Simulation summary

- amorphous gallium-zinc oxide (2:1 Ga:Zn), Ga atom (with a share of the trapped electrons; neighbours O at 1.84, 1.92 and 1.99 Å; nearest metal Ga at 2.52 Å; 3.95 Å from the defect) at interstitial H (charge -1; as a hydroxyl; nearest metals Ga at 2.4 Å, Ga at 2.5 Å, Ga at 2.6 Å, Ga at 2.8 Å and Zn at 3.0 Å): HSE06 on r2SCAN geometries (remark: such values missed their lab check; a learned potential made the glass; metals trap two of the electrons; includes a lasting rearrangement of the glass) quadrupole interaction constant C_Q of the ⁷¹Ga nucleus -30.9 MHz, asymmetry parameter of the nuclear quadrupole interaction 0.72
- amorphous phase of In-Ga-Zn-O with 1:4:1 cation stoichiometry, Ga atom (neighbours O at 1.83, 1.84 and 1.89 Å; H at 1.56 Å; nearest metal Ga at 3.12 Å; 1.5 Å from the defect) at an O vacancy holding two H (charge +2; as one H on metal and a hydroxyl; the missing O was bonded to 3 Ga; nearest metals Ga at 1.5 Å, Zn at 2.9 Å, Ga at 3.0 Å, Ga at 3.0 Å and Ga at 3.0 Å): LAK on r2SCAN geometries (remark: such values missed their lab check; a learned potential made the glass; includes a lasting rearrangement of the glass) quadrupole interaction constant C_Q of the ⁷¹Ga nucleus -19.5 MHz, asymmetry parameter of the nuclear quadrupole interaction 0.46
- amorphous gallium-zinc oxide (5:1 Ga:Zn), Ga atom (bonded to 4 O; 1.64 Å from the defect) at an O vacancy (charge 0; the missing O was bonded to 3 Ga; nearest metals Ga at 1.6 Å, Ga at 1.6 Å, Ga at 2.9 Å, Zn at 3.7 Å and Ga at 3.7 Å): HSE06 on r2SCAN geometries (remark: such values missed their lab check; a learned potential made the glass) quadrupole interaction constant C_Q of the ⁷¹Ga nucleus 23.1 MHz
- amorphous indium-gallium oxide (1:5 In:Ga), Ga atom (bonded to 4 O; 2.39 Å from the defect) at an O vacancy with one H 4.1 Å away (charge +1; as H on metal; the missing O was bonded to 3 Ga; the metals nearest to the vacant site are Ga at 2.2 Å, Ga at 2.6 Å, Ga at 2.9 Å, Ga at 3.1 Å and Ga at 3.1 Å): HSE06 on r2SCAN geometries (remark: such values missed their lab check; a learned potential made the glass; the sign means little, as η is near 1) quadrupole interaction constant C_Q of the ⁷¹Ga nucleus -16.6 MHz
- amorphous indium-gallium oxide (1:2 In:Ga), Ga atom (bonded to 5 O at 1.84 to 2.20 Å), defect-free, melt-quenched sample 4: r2SCAN with semicore states (remark: such values missed their lab check; a learned potential made the glass) quadrupole interaction constant C_Q of the ⁷¹Ga nucleus 19.0 MHz
- Ga2O3 in the amorphous state, Ga atom (bonded to 4 O at 1.81 to 1.87 Å), defect-free, melt-quenched sample 7: LAK on r2SCAN geometries (remark: such values missed their lab check; a learned potential made the glass) quadrupole interaction constant C_Q of the ⁷¹Ga nucleus 9.7 MHz